DFT results

amorphous InGaZnO4 (cooled at 270 K/ps), Ga atom (bonded to 4 O; 3.17 Å from the defect) at interstitial H (charge -1; as H on metal; nearest metals Zn at 1.6 Å, In at 1.8 Å, Zn at 3.0 Å, Ga at 3.2 Å and In at 3.3 Å) / r2SCAN (remark: such values missed their lab check; a learned potential made the glass; usually not the lowest form at this charge; includes a lasting rearrangement of the glass) / ⁷¹Ga quadrupole coupling constant (C_Q): -21.0 MHz / asymmetry parameter of the nuclear quadrupole interaction: 0.25